Calculated properties

the F_O defect in a-In-Ga-Zn-O with a cation ratio of In:Ga:Zn = 4:2:3 (mean over sites) was studied in DD-PBE0 (remark: a learned potential made the glass; not checked against measurements; some of its traps are shallow in r2SCAN, and may ionise in a larger cell), where its (+/−) thermodynamic transition level below the conduction band edge equals -0.42 eV.
Within ωB97M-V/C-PCM//B3LYP-D4, water attack on the SiN_x model cluster Si(NHSiH3)(NH2)2-NHSiH3 in the aqueous phase with rupture of the Si–N bond (3 further explicit waters, in pure water, associative path) (remark: this method missed its lab check; ωB97M-V's Si-N barriers are far below those from measured etch rates) is found to have a largest free energy barrier at 25 °C measured from the reactants or any preceding minimum of 84.6 kJ/mol and a log10 of the per-bond transition state theory rate in s⁻¹ at 25 °C in pure H2O of -2.0.